Simulation summary

non-crystalline InGaZnO4 formed by cooling at 3 kelvin per picosecond, Zn atom (bonded to 3 O and 1 H; to 4 O without the defect; 1.76 Å from the defect) at an O vacancy holding one H (charge +1; as H on metal; the missing O was bonded to 2 In, 1 Ga and 1 Zn; nearest metals Ga at 1.6 Å, Zn at 2.0 Å, In at 2.2 Å, In at 2.6 Å and Zn at 3.3 Å) by r2SCAN (remark: such values missed their lab check; a learned potential made the glass) -> ⁶⁷Zn NMR quadrupolar coupling parameter C_Q -29.7 MHz, quadrupole asymmetry parameter η 0.27
amorphous oxide with a metal composition of In:Ga:Zn = 1:1:2, Zn atom (bonded to 4 O at 1.91 to 2.09 Å), defect-free, quenched sample 2 by r2SCAN with semicore states (remark: such values missed their lab check; a learned potential made the glass; the sign means little, as η is near 1) -> ⁶⁷Zn NMR quadrupolar coupling parameter C_Q 29.9 MHz
amorphous oxide with a metal composition of In:Ga:Zn = 4:2:3, Zn atom (bonded to 5 O; 3.97 Å from the defect) at interstitial H (charge -1; as H on metal; nearest metals In at 2.0 Å, In at 2.0 Å, In at 2.3 Å, Zn at 3.0 Å and Zn at 3.0 Å) by r2SCAN (remark: such values missed their lab check; a learned potential made the glass; usually not the lowest form at this charge; includes a lasting rearrangement of the glass) -> ⁶⁷Zn NMR quadrupolar coupling parameter C_Q -17.9 MHz, quadrupole asymmetry parameter η 0.64
amorphous oxide of In and Zn in the atomic ratio 1:5, Zn atom (bonded to 4 O; 3.55 Å from the defect) at an O vacancy (charge 0; the missing O was bonded to 1 In and 4 Zn; nearest metals Zn at 1.7 Å, Zn at 1.7 Å, In at 2.3 Å, Zn at 2.3 Å and Zn at 2.4 Å) by r2SCAN (remark: such values missed their lab check; a learned potential made the glass; it may ionize in a larger cell) -> ⁶⁷Zn NMR quadrupolar coupling parameter C_Q -11.0 MHz, quadrupole asymmetry parameter η 0.82
amorphous oxide with a metal composition of In:Ga:Zn = 2:1:2, Zn atom (bonded to 5 O; to 4 O without the defect; 3.27 Å from the defect) at an O vacancy holding one H (charge -1; as H on metal; the missing O was bonded to 1 In, 1 Ga and 2 Zn; nearest metals Ga at 1.5 Å, In at 1.9 Å, Zn at 2.2 Å, In at 3.0 Å and In at 3.6 Å) by LAK on r2SCAN geometries (remark: such values missed their lab check; a learned potential made the glass; metals trap two of the electrons, and in HSE06 such forms are almost never as stable as charge +1; the sign means little, as η is near 1) -> ⁶⁷Zn NMR quadrupolar coupling parameter C_Q 18.9 MHz